transition-state theory on PBEsol run on a single Cu adatom at an A step (with a square microfacet), with Ru in every second site of its edge, of Cu(111) (remark: the same calculation in r2SCAN+rVV10 missed its lab check on barriers; the added element's arrangement is assumed; the prefactor is assumed, and may be tenfold off) finished: step-edge exchange rate per path for adatom descent at 25 °C = 6.9e+09 s⁻¹, step-edge exchange rate per path for adatom descent at 100 °C = 2.1e+10 s⁻¹, step-edge exchange rate per path for adatom descent at 250 °C = 7.8e+10 s⁻¹